First-principles data

[r²SCAN with HSE06 band edges] BiAgF4 (P4/mmm, #123), vanadium on the Bi site (remark: further charges may be stable): unpaired electrons (charge +2) = 0.00, unpaired electrons (charge +1) = 1, unpaired electrons (charge 0) = 2
[r²SCAN] HfMg6S8 (Fm-3m, #225), (210) surface, terminated by Mg2S2 (out of Mg2HfS4), with Mg4S4 beneath, from the bulk band edges: ionization energy = 5.98 eV
[DD-RSH-CAM] CdZn4Se5 (I-4m2), interstitial H: transition level above valence band (+1/-1) = 2.08 eV, transition level below conduction band (+1/-1) = 0.62 eV
[r²SCAN] CuGe2As3 (Cc, #9), (001) surface, CuGe2-terminated, with 3 As beneath and, on the other side, terminated by 3 As, with CuGe2 beneath: mean surface energy = 0.70 J/m², mean tensile surface stress averaged over directions = 0.7 N/m
[r²SCAN] Cr2FeTe4 (C2/m, #12), (100) surface, terminated by half a layer of Fe, with 2 Te beneath: tensile surface stress averaged over directions = 0.3 N/m
[r²SCAN+rVV10 with HSE06 band edges] In2TeSe4 (I4/m, #87), Sb on the Te site (SbTe): transition level above valence band (+1/0) = 1.06 eV, transition level below conduction band (+1/0) = 0.99 eV, transition level above valence band (0/-1) = 1.71 eV, transition level below conduction band (0/-1) = 0.34 eV
[r²SCAN] Ga2Ba2SiO7 (P21, #4), (100) surface, terminated by half a layer of Ba, with O beneath: outer atoms move out from slab middle (Ba) = -0.35 Å
[r²SCAN with HSE06 band edges] magnesium tetraphosphide (MgP4) (P21/c, #14), H interstitial defect (H_i), in the growth environment that most promotes this defect (remark: further charges may be stable): formation energy with Fermi level at valence band top (charge +1) = 0.69 eV, formation energy with Fermi level at valence band top (charge -1) = 2.96 eV
[r²SCAN] potassium lanthanum hexacyanoferrate(II) (KLaFe(CN)6) (P-31c, #163), (10-10) surface, terminated by 2 N, with KLaN2 beneath, from the bulk band edges: ionization energy = 5.66 eV
[r²SCAN with HSE06 band edges] yttrium disilicate (Y2Si2O7) (P21/m, #11), C on the O site (CO), crystallographic site 2e, x/a = 0.99, y/b = 0.25, z/c = 0.34 (remark: further charges may be stable): zero phonon line (electron capture at charge +2) = 3.86 eV, relaxation energy (electron capture at charge +2) = 1.42 eV, mean phonon energy (electron capture at charge +2) = 111 meV, lower bound on the Huang Rhys factor (electron capture at charge +2) = 12.7, classical barrier to nonradiative capture (electron capture at charge +2) = 1.05 eV, emission peak if radiative (electron capture at charge +2) = 2.44 eV
[PBE0] beta-Si3N4 (P63/m), C on N's site next to O on N's site: transition level above valence band (+2/+1) = 1.04 eV, transition level above valence band (+1/0) = 1.59 eV
[r²SCAN] wurtzite beryllium oxide, N interstitial migration, q=-1: migration barrier (in all three dimensions) = 1.69 eV
[r²SCAN+rVV10] Cs3Pr2PmS6 (C2/m), self-trapped hole: trapping energy = 0.08 eV, level above valence band = 0.48 eV, distortion energy = 0.40 eV
[r²SCAN+rVV10] In2CdGeAs4 (I-42m, #121): calculated least direct gap = 0.14 eV
[r²SCAN] La4PdAu3 (Pmm2), (001) surface, ending in La over Pd: work function = 2.61 eV
[r²SCAN with HSE06 band edges] calcium tungstate (CaWO4) (I41/a, #88), O interstitial (O_i) (remark: further charges may be stable): transition level above valence band (+1/0) = 1.12 eV, transition level below conduction band (+1/0) = 4.56 eV, transition level above valence band (-1/-2) = 3.20 eV, transition level below conduction band (-1/-2) = 2.49 eV